RPBE on rescaled r2SCAN geometries gives one H atom captured by the W monovacancy in tetragonal tungsten disilicide (space group I4/mmm) (H in 1-fold Si coordination) (remark: not checked against measurements) a binding energy of interstitial H to the vacancy (positive if they attract, without zero-point energy) of 0.68 eV and a binding energy of interstitial H to the vacancy (positive if they attract, with zero-point energy from r2SCAN) of 0.72 eV.
r2SCAN+rVV10 on rescaled r2SCAN geometries gives H trapped at a vacancy of Co in CoSi (space group P213) (H next to 2 Co and 1 Si) (remark: not checked against measurements) a binding energy of interstitial H to the vacancy (positive if they attract, without zero-point energy) of 0.24 eV and a binding energy of interstitial H to the vacancy (positive if they attract, with zero-point energy from r2SCAN) of 0.26 eV.